| compound | space group | case | functional | net spin moment of the cell [μB] | largest spin moment on one atom [μB] |
|---|---|---|---|---|---|
| tetragonal calcium vanadium oxide CaV2O4 | No. 141 | cobalt dopant on a vanadium site, 1 of 8 replaced | r²SCAN | 1.934 | 2.617 |